Computed values

## orthorhombic Y2TaPt4Ge3 (C222), Cu-for-Pt substitution (site 3 of 3), 1 in 12
PBEsol results
substitution energy: 1.59 eV

## Zn3Si3WO12 (R3), Hg substituting for Zn, 1 in 6
r2SCAN results
substitution energy: 2.75 eV

## rhombohedral UAu2Sn (R-3m), Ga-for-Sn substitution, 1 in 8
LDA results
remark: doubtful: it includes the strain energy of another functional's geometry
substitution energy: 0.20 eV

## hexagonal Ca5Ir3O12 (P-62m), Sr-for-Ca substitution (6-fold site), 1 in 10
mBEEF results
remark: doubtful: it includes the strain energy of another functional's geometry
substitution energy: 0.31 eV

## SnGe4 (C2/m), Sb substituting for Sn, 1 in 6
r2SCAN results
substitution energy: 0.24 eV

## lisiguangite (CuPtBiS3), Cl-for-S substitution (next to 1 Cu and 2 Pt), 1 in 24
HSE06 results
substitution energy: 1.06 eV

## tetragonal La2ZnN2 (I4/mmm), O-for-N substitution, 1 in 10
HSE06 results
remark: doubtful: it includes the strain energy of another functional's geometry
substitution energy: -3.31 eV

## B4 magnesium selenide, P-for-Se substitution, 1 in 24
WC results
remark: doubtful: it includes the strain energy of another functional's geometry
substitution energy: 3.10 eV

## tetragonal Ca2Pd4AlGe3 (P-4m2), Pb-for-Al substitution, 1 in 4
SOGGA results
remark: doubtful: it includes the strain energy of another functional's geometry
substitution energy: 1.20 eV

## SrBi2O6 (P-31m), Se substituting for O, 1 in 18
HSE06 results
substitution energy: 2.23 eV

## tetragonal WPt8 (I4/mmm), Ag-for-Pt substitution (next to 10 Pt and 2 W), 1 in 24
GAM results
remark: doubtful: it includes the strain energy of another functional's geometry
substitution energy: 0.86 eV

## Ti3Pt2Zn (Pmma), Hf substituting for Ti (next to 4 Pt, 4 Ti and 4 Zn), 1 in 12
LDA results
remark: doubtful: it includes the strain energy of another functional's geometry
substitution energy: 0.17 eV